{"compound": "monoclinic Al2STeSe", "space_group": "Cc", "method": "LDA", "E_mix (ref. Al2SSe2 and Al2STe2, both Imm2) [meV/atom]": 7.800}